Calculated properties

compound & space group & case & functional & remark & result \\
\hline
cubic Ni2Sn & Fd-3m & - & DFT (PBEsol) & without LO-TO splitting & highest-frequency Γ mode without LO–TO splitting 339 cm^-1 \\
monoclinic ZrWSn2Se8 & C2/m & - & r2SCAN meta-GGA & - & mean atomic volume 26.7 Å³/atom \\
VTaNbIr & F-43m & on the lattice of TiTaNbIr & PET-OMAD-S (machine-learned potential) & - & lowest q = 0 optical phonon frequency ν_opt (minus sign if imaginary) 135.0 cm^-1 \\
monoclinic Zn6TeS4Se & Cm & - & PET-OMAD-S+D3(BJ) (machine-learned potential) & without LO-TO splitting & highest-frequency Γ mode without LO–TO splitting 344 cm^-1 \\
tetragonal ScGaAlN3 & I4mm & uniaxial [001] strain of +1.6% & r2SCAN meta-GGA & - & mean transverse strain ε_trans -0.490 % \\
tetragonal ZrPdCu & I4mm & - & DFT (PBEsol) & - & lowest q = 0 optical phonon frequency ν_opt (minus sign if imaginary) 141.6 cm^-1 \\
tetragonal MgZn4S3Te2 & I-4m2 & - & PET-OMat-S (machine-learned potential) & - & formation energy -0.70 eV/atom \\
monoclinic CsSnFBr2 & P21/m & - & DFT (PBEsol) & doubtful & hole conductivity effective mass (directional harmonic mean) 0.957 m0 \\